Calculated properties

Formula & Method & Remark & Allen-Feldman thermal conductivity at 300 K [W m⁻¹ K⁻¹] & D$_{th}$ at 300 K [mm²/s] \\
\hline
Si$_{0.71}$Ca$_{0.29}$O$_{0.44}$N$_{0.85}$ glass & r²SCAN+rVV10 & a learned potential made the glass; this method failed its lab check; its conductivities tend to be low & 0.987 & 0.484 \\
(Al$_2$O$_3$)$_{0.6}$(ZrO$_2$)$_{0.32}$(TiO$_2$)$_{0.08}$ glass & r²SCAN+rVV10 & a learned potential made the glass; this method failed its lab check; its conductivities tend to be low & 1.25 & 0.506 \\
(Ta$_2$O$_5$)$_{0.418}$(HfO$_2$)$_{0.582}$ glass & r²SCAN+rVV10 & a learned potential made the glass; this method failed its lab check; its conductivities tend to be low & 0.712 & 0.310 \\
amorphous Y72Al15Hf13 oxide & r²SCAN+rVV10 & a learned potential made the glass; this method failed its lab check; its conductivities tend to be low & 0.901 & 0.376 \\
Al$_2$O$_3$–SiO$_2$–SrO glass (63.9 mol% Al$_2$O$_3$, 27.9 mol% SiO$_2$, 8.2 mol% SrO) & r²SCAN+rVV10 & a learned potential made the glass; this method failed its lab check; its conductivities tend to be low & 1.24 & 0.546 \\
SnO$_2$–In$_2$O$_3$ glass (78 mol% SnO$_2$, 22 mol% In$_2$O$_3$) & r²SCAN+rVV10 & a learned potential made the glass; this method failed its lab check; its conductivities tend to be low & 0.782 & 0.322 \\
As$_5$Te$_{58}$Se$_{37}$ glass (at.%) & r²SCAN+rVV10 & a learned potential made the glass; this method failed its lab check; its conductivities tend to be low & 0.141 & 0.118 \\
In$_2$O$_3$-WO$_3$ glass (molar ratio 77:23) & r²SCAN+rVV10 & a learned potential made the glass; this method failed its lab check; its conductivities tend to be low & 0.745 & 0.304 \\
Ge$_{13}$Sb$_{54}$Te$_{33}$ glass (at.%) & r²SCAN+rVV10 & a learned potential made the glass; this method failed its lab check; its conductivities tend to be low & 0.161 & 0.131 \\
Ge$_{47}$Te$_{36}$Se$_{17}$ glass (at.%) & r²SCAN+rVV10 & a learned potential made the glass; this method failed its lab check; its conductivities tend to be low & 0.165 & 0.122 \\
Ga$_7$Ge$_{13}$Te$_{80}$ glass (at.%) & r²SCAN+rVV10 & a learned potential made the glass; this method failed its lab check; its conductivities tend to be low & 0.124 & 0.108 \\
amorphous Nb53Ti47 oxide & r²SCAN+rVV10 & a learned potential made the glass; this method failed its lab check; its conductivities tend to be low & 0.907 & 0.389 \\
SiO$_2$–Al$_2$O$_3$ glass (97.4 mol% SiO$_2$, 2.6 mol% Al$_2$O$_3$) & r²SCAN+rVV10 & a learned potential made the glass; the cells have voids; this method failed its lab check; its conductivities tend to be low & 0.917 & 0.556 \\
amorphous Ge33Te39Se28 & r²SCAN+rVV10 & a learned potential made the glass; this method failed its lab check; its conductivities tend to be low & 0.138 & 0.111 \\
amorphous Ge48In11S25Se16 & r²SCAN+rVV10 & a learned potential made the glass; this method failed its lab check; its conductivities tend to be low & 0.250 & 0.156 \\
(SiO$_2$)$_{0.617}$(Al$_2$O$_3$)$_{0.13}$(La$_2$O$_3$)$_{0.105}$(SrO)$_{0.148}$ glass & r²SCAN+rVV10 & a learned potential made the glass; this method failed its lab check; its conductivities tend to be low & 0.727 & 0.364 \\
Ge$_5$Te$_{76}$Se$_{19}$ glass (at.%) & r²SCAN+rVV10 & a learned potential made the glass; this method failed its lab check; its conductivities tend to be low & 0.138 & 0.120 \\
amorphous bismuth hafnium tantalum oxide (Hf/(Bi+Hf+Ta) = 0.24, Ta/(Bi+Hf+Ta) = 0.18) & r²SCAN+rVV10 & a learned potential made the glass; this method failed its lab check; its conductivities tend to be low & 0.597 & 0.276 \\
amorphous Ge63Nb29Ti8 oxide & r²SCAN+rVV10 & a learned potential made the glass; the cells have voids; this method failed its lab check; its conductivities tend to be low & 0.625 & 0.326 \\
Al$_{0.54}$Hf$_{0.46}$O$_{0.79}$N$_{0.62}$ glass & r²SCAN+rVV10 & a learned potential made the glass; this method failed its lab check; its conductivities tend to be low & 0.838 & 0.344 \\
(HfO$_2$)$_{0.65}$(BaO)$_{0.35}$ glass & r²SCAN+rVV10 & a learned potential made the glass; this method failed its lab check; its conductivities tend to be low & 0.602 & 0.281 \\
Hf$_{0.71}$Al$_{0.29}$O$_{1.13}$N$_{0.48}$ glass & r²SCAN+rVV10 & a learned potential made the glass; this method failed its lab check; its conductivities tend to be low & 0.814 & 0.325 \\
(Al$_2$O$_3$)$_{0.575}$(GeO$_2$)$_{0.425}$ glass & r²SCAN+rVV10 & a learned potential made the glass; this method failed its lab check; its conductivities tend to be low & 1.18 & 0.483 \\
(SnO$_2$)$_{0.71}$(MgO)$_{0.29}$ glass & r²SCAN+rVV10 & a learned potential made the glass; this method failed its lab check; its conductivities tend to be low & 0.850 & 0.338 \\